hexagonal SnNi [P6_3/mmc, no. 194], +1.5% uniaxial deformation along [0001] / HSEsol (remark: without LO-TO splitting) / maximum zone-center phonon frequency (no LO-TO splitting): 262 1/cm
L1₂-ordered AgPt3, -0.8% uniaxial deformation along [001] / rVV10 (remark: without LO-TO splitting) / maximum zone-center phonon frequency (no LO-TO splitting): 190 1/cm
cubic Hf4GeSn3 [P-43m, no. 215], in the Pb4GeSn3 lattice / r²SCAN (remark: without LO-TO splitting) / maximum zone-center phonon frequency (no LO-TO splitting): 163 1/cm
trigonal Al2Fe7 [P-3m1, no. 164], at 3 GPa / MEAM (force field) (remark: without LO-TO splitting) / maximum zone-center phonon frequency (no LO-TO splitting): 358 1/cm
monoclinic MnTa2 [P2_1/m, no. 11] / HISS (remark: without LO-TO splitting) / maximum zone-center phonon frequency (no LO-TO splitting): 274 1/cm
orthorhombic Ag2POF5 [Imm2, no. 44] / SevenNet-l3i5 (machine-learned potential) (remark: without LO-TO splitting) / maximum zone-center phonon frequency (no LO-TO splitting): 916 1/cm
tetragonal CdMgSe2 [P4/mmm, no. 123] / vdW-DF3-opt2 (remark: without LO-TO splitting) / maximum zone-center phonon frequency (no LO-TO splitting): 175 1/cm
ScInN2 [R3m] / MACE-MPA-0 (machine-learned potential) (remark: without LO-TO splitting) / maximum zone-center phonon frequency (no LO-TO splitting): 612 1/cm